Simulation summary

ZrMoTe₄ (space group P2₁/m) by vdW-DF -> N(E) within ~0.4 eV of EF 0.449 states/eV per atom
Hf₇TaC₅ (space group Cm) by r2SCAN meta-GGA -> N(E) within ~0.4 eV of EF 0.341 states/eV per atom
Nb₅Se₄ (space group I4/m), neutral Nb vacancy (12-fold site), 27-atom supercell by GFN1-xTB (tight binding) -> N(E) within ~0.4 eV of EF 1.593 states/eV per atom
WMo₂C₃ (space group P6̄m2) by AM05 -> N(E) within ~0.4 eV of EF 0.214 states/eV per atom
LiMg₂Pt (space group R3̄m), Pd substitutional on Pt, 25% Pd-doped, under +2% (111) epitaxial strain by DFT (PBE) -> N(E) within ~0.4 eV of EF 0.369 states/eV per atom
ordered Hf₀.₂₅Ti₀.₇₅Si (space group Pm), neutral Ti vacancy (site 3 of 3), 32-atom supercell by revTPSS -> N(E) within ~0.4 eV of EF 0.439 states/eV per atom
Ti3CN2 (space group P-3m1), S substituting for N, 1 in 8 by SCAN (remark: doubtful: the cell isn't fully relaxed) -> N(E) within ~0.4 eV of EF 0.355 states/eV per atom
Ti₃TaSi₈ (space group Cm), neutral interstitial C atom, 24-atom supercell by DFT (PBEsol) -> N(E) within ~0.4 eV of EF 0.368 states/eV per atom